Sr5Ba3 (space group Cmmm, orthorhombic) was studied in r²SCAN, where its shortest Sr–Sr bond length equals 4.35 angstrom and its shortest Ba–Sr bond length equals 4.37 angstrom.
Within r2SCAN+U, DyFe3B4O12 (space group P3121, trigonal) is found to have an oxygen 2p occupation number per atom of 5.0 and a DOS-weighted average of E − E_VBM over occupied O 2p states of -3.15 eV.